First-principles data

## diamond cubic Si (space group Fd-3m), vacancy of Si next to interstitial H, charge -1, spin 1, about C3v symmetry, nucleus: Si with 4 Si at 2.36 to 2.37 Å, 3.98 Å from the atom with the most spin, mean of 6 alike
r2SCAN on HSE06 geometries results
remark: the ground state is unsure; the isotropic part lacks core polarization
isotropic ²⁹Si hyperfine coupling a: -13.9 MHz
axial ²⁹Si hyperfine coupling b (A∥ = a + 2b): -2.00 MHz

## HfSiO4 (space group I41/amd), vacancy of O next to a vacancy of Si, charge -3, spin 1/2, about Cs symmetry, nucleus: Si with 4 O at 1.62 Å, 3.64 Å from the atom with the most spin
HSE06 results
remark: the isotropic part lacks core polarization
isotropic ²⁹Si hyperfine coupling a: -20.0 MHz
axial ²⁹Si hyperfine coupling b (A∥ = a + 2b): -0.95 MHz

## 4H-silicon carbide, Co_i, 4H polytype, charge 0, spin 1/2, about Cs symmetry, nucleus: Si with 4 C at 1.87 to 1.99 Å and 1 Co at 2.22 Å, 2.22 Å from the atom with the most spin, mean of 2 alike
HSE06 results
remark: this charge is never the stable one; the isotropic part lacks core polarization
isotropic ²⁹Si hyperfine coupling a: 4.63 MHz
axial ²⁹Si hyperfine coupling b (A∥ = a + 2b): -4.42 MHz

## β-silicon nitride (space group P6_3/m), V_N–H_i pair, charge -1, spin 1/2, on the N site with 3 Si at a mean 1.74 Å, about C1 symmetry, nucleus: Si with 1 H at 1.71 Å and 3 N at 1.77 to 1.81 Å, 2.93 Å from the atom with the most spin
r2SCAN on HSE06 geometries results
remark: this charge is never the stable one; the isotropic part lacks core polarization
isotropic ²⁹Si hyperfine coupling a: -444 MHz
axial ²⁹Si hyperfine coupling b (A∥ = a + 2b): -21.2 MHz